DFT results

low-density non-crystalline InGaZnO4 (mass density 5.53 g/cm³), H atom (of a hydroxyl; nearest O at 1.020 and 1.55 Å; its O has Zn at 1.98 Å (which has 4 O), In at 2.15 Å (5 O), In at 2.49 Å (6 O)) at interstitial H (charge +1; as a hydroxyl; nearest metals Zn at 2.3 Å, Ga at 2.5 Å, In at 2.6 Å, Zn at 2.8 Å and In at 2.9 Å) by DFT (r2SCAN) (remark: such values missed their lab check, which had only other elements; a learned potential made the glass) -> ²H QCC (C_Q) 0.152 MHz, η (EFG) 0.05